- gas-phase reaction Pb(NEt2)2 → Pb(NHEt)(NEt2) + C2H4: transition-state theory on ωB97M(2)//PBE0-D3(BJ) (remark: not checked against measurements) lg(k∞/s⁻¹) at T = 200 °C -13.7, lg(k∞/s⁻¹) at T = 300 °C -9.0, lg(k∞/s⁻¹) at T = 400 °C -5.6
- gas-phase reaction SnMe3(NHiPr) → SnHMe3 + HN=CMe2: transition-state theory on ωB97M(2)//PBE0-D3(BJ) (remark: not checked against measurements) lg(k∞/s⁻¹) at T = 200 °C -13.7, lg(k∞/s⁻¹) at T = 300 °C -8.9, lg(k∞/s⁻¹) at T = 400 °C -5.6
- gas-phase reaction Mo(O)HBr2 → MoOBr + HBr: transition-state theory on ωB97M(2)//PBE0-D3(BJ) (remark: not checked against measurements; the saddle lies below the separated products; the products need a change of spin) lg(k∞/s⁻¹) at T = 200 °C -11.0, lg(k∞/s⁻¹) at T = 300 °C -6.4, lg(k∞/s⁻¹) at T = 400 °C -3.3
- the gas-phase reaction Si(iBu)(OMe)3 → SiH(OMe)3 + Me2C=CH2: transition-state theory on PBE0-D3(BJ) (remark: not checked against measurements) lg(k∞/s⁻¹) at T = 200 °C -20.2, lg(k∞/s⁻¹) at T = 300 °C -14.3, lg(k∞/s⁻¹) at T = 400 °C -10.2
- the gas-phase reaction P(OiPr)3 → PH(OiPr)2 + Me2CO: transition-state theory on ωB97M(2)//PBE0-D3(BJ) (remark: not checked against measurements) lg(k∞/s⁻¹) at T = 200 °C -15.6, lg(k∞/s⁻¹) at T = 300 °C -10.5, lg(k∞/s⁻¹) at T = 400 °C -7.0
- gas-phase reaction ZnH(NEtMe) → ZnH(NHMe) + C2H4: transition-state theory on CCSD(T)//PBE0-D3(BJ) (remark: not checked against measurements) lg(k∞/s⁻¹) at T = 200 °C -16.5, lg(k∞/s⁻¹) at T = 300 °C -11.3, lg(k∞/s⁻¹) at T = 400 °C -7.6
- gas-phase reaction InH2(tBu) → InH3 + Me2C=CH2: transition-state theory on ωB97M-V//PBE0-D3(BJ) (remark: not checked against measurements) lg(k∞/s⁻¹) at T = 200 °C -4.4, lg(k∞/s⁻¹) at T = 300 °C -1.4, lg(k∞/s⁻¹) at T = 400 °C 0.7
- the gas-phase reaction Si(NHMe)4 → SiH(NHMe)3 + HN=CH2: transition-state theory on CCSD(T)//PBE0-D3(BJ) (remark: not checked against measurements) lg(k∞/s⁻¹) at T = 200 °C -24.0, lg(k∞/s⁻¹) at T = 300 °C -17.6, lg(k∞/s⁻¹) at T = 400 °C -13.0
- gas-phase reaction InH2(NEtMe) → InH2(NHMe) + C2H4: transition-state theory on PBE0-D3(BJ) (remark: not checked against measurements) lg(k∞/s⁻¹) at T = 200 °C -15.7, lg(k∞/s⁻¹) at T = 300 °C -10.5, lg(k∞/s⁻¹) at T = 400 °C -6.9
- gas-phase reaction InMe2(NiPr2) → InMe2(NHiPr) + propene: transition-state theory on CCSD(T)//PBE0-D3(BJ) (remark: not checked against measurements) lg(k∞/s⁻¹) at T = 200 °C -16.9, lg(k∞/s⁻¹) at T = 300 °C -11.6, lg(k∞/s⁻¹) at T = 400 °C -7.8
- gas-phase reaction Bi(NHMe)3 → BiH(NHMe)2 + HN=CH2: transition-state theory on ωB97M-V//PBE0-D3(BJ) (remark: not checked against measurements) lg(k∞/s⁻¹) at T = 200 °C -7.6, lg(k∞/s⁻¹) at T = 300 °C -4.0, lg(k∞/s⁻¹) at T = 400 °C -1.4
- gas-phase reaction Ta(iPr)Cl4 → TaHCl4 + propene: transition-state theory on CCSD(T)//PBE0-D3(BJ) (remark: not checked against measurements; the saddle lies below the separated products) lg(k∞/s⁻¹) at T = 200 °C 1.5, lg(k∞/s⁻¹) at T = 300 °C 3.5, lg(k∞/s⁻¹) at T = 400 °C 4.9
- gas-phase reaction Mg(OEt)2 → MgH(OEt) + MeCHO: transition-state theory on r2SCAN-D4//PBE0-D3(BJ) (remark: not checked against measurements; the saddle lies below the separated products) lg(k∞/s⁻¹) at T = 200 °C -0.5, lg(k∞/s⁻¹) at T = 300 °C 2.1, lg(k∞/s⁻¹) at T = 400 °C 3.9
- the gas-phase reaction Li(NEtMe) → LiH + MeN=CHMe: transition-state theory on ωB97M(2)//PBE0-D3(BJ) (remark: not checked against measurements; the saddle lies below the separated products) lg(k∞/s⁻¹) at T = 200 °C 2.8, lg(k∞/s⁻¹) at T = 300 °C 5.4, lg(k∞/s⁻¹) at T = 400 °C 6.9
- the gas-phase reaction In(NiPr2)3 → In(NHiPr)(NiPr2)2 + propene: transition-state theory on r2SCAN-D4//PBE0-D3(BJ) (remark: not checked against measurements) lg(k∞/s⁻¹) at T = 200 °C -12.4, lg(k∞/s⁻¹) at T = 300 °C -7.9, lg(k∞/s⁻¹) at T = 400 °C -4.7
- gas-phase reaction GeMe3(O2CH) → GeHMe3 + CO2: transition-state theory on ωB97M(2)//PBE0-D3(BJ) (remark: not checked against measurements) lg(k∞/s⁻¹) at T = 200 °C -9.7, lg(k∞/s⁻¹) at T = 300 °C -5.7, lg(k∞/s⁻¹) at T = 400 °C -2.9
- gas-phase reaction SiF3(NEt2) → SiF3(NHEt) + C2H4: transition-state theory on ωB97M(2)//PBE0-D3(BJ) (remark: not checked against measurements) lg(k∞/s⁻¹) at T = 200 °C -21.4, lg(k∞/s⁻¹) at T = 300 °C -15.3, lg(k∞/s⁻¹) at T = 400 °C -11.0
- gas-phase reaction GaCl2(NiPr2) → GaHCl2 + iPrN=CMe2: transition-state theory on PBE0-D3(BJ) (remark: not checked against measurements) lg(k∞/s⁻¹) at T = 200 °C -2.8, lg(k∞/s⁻¹) at T = 300 °C 0.0, lg(k∞/s⁻¹) at T = 400 °C 2.1
- gas-phase reaction Ti(NiPr2)(OMe)3 → Ti(NHiPr)(OMe)3 + propene: transition-state theory on CCSD(T)//PBE0-D3(BJ) (remark: not checked against measurements) lg(k∞/s⁻¹) at T = 200 °C -18.6, lg(k∞/s⁻¹) at T = 300 °C -13.1, lg(k∞/s⁻¹) at T = 400 °C -9.2
- the gas-phase reaction PbH4 → PbH2 + H2: transition-state theory on CCSD(T)//PBE0-D3(BJ) (remark: not checked against measurements) lg(k∞/s⁻¹) at T = 200 °C -3.6, lg(k∞/s⁻¹) at T = 300 °C -0.4, lg(k∞/s⁻¹) at T = 400 °C 1.8
- the gas-phase reaction ZrCl3(NEtMe) → ZrCl3(NHMe) + C2H4: transition-state theory on PBE0-D3(BJ) (remark: not checked against measurements) lg(k∞/s⁻¹) at T = 200 °C -20.3, lg(k∞/s⁻¹) at T = 300 °C -14.3, lg(k∞/s⁻¹) at T = 400 °C -10.1
- the gas-phase reaction BMe2(NHiPr) → BMe2(NH2) + propene: transition-state theory on CCSD(T)//PBE0-D3(BJ) (remark: not checked against measurements) lg(k∞/s⁻¹) at T = 200 °C -25.5, lg(k∞/s⁻¹) at T = 300 °C -18.6, lg(k∞/s⁻¹) at T = 400 °C -13.7
- gas-phase reaction Nb(NEtMe)5 → NbH(NEtMe)4 + MeN=CHMe: transition-state theory on PBE0-D3(BJ) (remark: not checked against measurements) lg(k∞/s⁻¹) at T = 200 °C -2.9, lg(k∞/s⁻¹) at T = 300 °C -0.1, lg(k∞/s⁻¹) at T = 400 °C 1.9
- gas-phase reaction GaCl2(OiPr) → GaCl2(OH) + propene: transition-state theory on PBE0-D3(BJ) (remark: not checked against measurements) lg(k∞/s⁻¹) at T = 200 °C -12.4, lg(k∞/s⁻¹) at T = 300 °C -7.8, lg(k∞/s⁻¹) at T = 400 °C -4.6
- gas-phase reaction Hf(OMe)3(OEt) → Hf(OH)(OMe)3 + C2H4: transition-state theory on PBE0-D3(BJ) (remark: not checked against measurements) lg(k∞/s⁻¹) at T = 200 °C -16.5, lg(k∞/s⁻¹) at T = 300 °C -11.2, lg(k∞/s⁻¹) at T = 400 °C -7.4
- gas-phase reaction Zr(iPr)(OMe)3 → ZrH(OMe)3 + propene: transition-state theory on ωB97M-V//PBE0-D3(BJ) (remark: not checked against measurements) lg(k∞/s⁻¹) at T = 200 °C -2.5, lg(k∞/s⁻¹) at T = 300 °C 0.2, lg(k∞/s⁻¹) at T = 400 °C 2.1
- the gas-phase reaction BMe2(nBu) → BHMe2 + C4H8, C4H8: 1-butene: transition-state theory on ωB97M(2)//PBE0-D3(BJ) (remark: not checked against measurements) lg(k∞/s⁻¹) at T = 200 °C -2.9, lg(k∞/s⁻¹) at T = 300 °C -0.2, lg(k∞/s⁻¹) at T = 400 °C 1.8
- gas-phase reaction PH2Ph → PH + C6H6: transition-state theory on ωB97M(2)//PBE0-D3(BJ) (remark: not checked against measurements; a structure keeps a stray imaginary mode; the products need a change of spin) lg(k∞/s⁻¹) at T = 200 °C -16.0, lg(k∞/s⁻¹) at T = 300 °C -10.8, lg(k∞/s⁻¹) at T = 400 °C -7.2
- gas-phase reaction AlMe2(nPr) → AlHMe2 + propene: transition-state theory on ωB97M(2)//PBE0-D3(BJ) (remark: not checked against measurements) lg(k∞/s⁻¹) at T = 200 °C -1.4, lg(k∞/s⁻¹) at T = 300 °C 1.1, lg(k∞/s⁻¹) at T = 400 °C 2.9
- gas-phase reaction GeH3(OEt) → GeH2 + EtOH: transition-state theory on ωB97M-V//PBE0-D3(BJ) (remark: not checked against measurements) lg(k∞/s⁻¹) at T = 200 °C -12.5, lg(k∞/s⁻¹) at T = 300 °C -7.9, lg(k∞/s⁻¹) at T = 400 °C -4.7
- gas-phase reaction SeH(OtBu) → Se + tBuOH: transition-state theory on CCSD(T)//PBE0-D3(BJ) (remark: not checked against measurements; the products need a change of spin) lg(k∞/s⁻¹) at T = 200 °C -4.8, lg(k∞/s⁻¹) at T = 300 °C -1.6, lg(k∞/s⁻¹) at T = 400 °C 0.6
- gas-phase reaction SbH2(NH2) → SbH + NH3: transition-state theory on r2SCAN-D4//PBE0-D3(BJ) (remark: not checked against measurements; the products need a change of spin) lg(k∞/s⁻¹) at T = 200 °C -6.4, lg(k∞/s⁻¹) at T = 300 °C -3.0, lg(k∞/s⁻¹) at T = 400 °C -0.5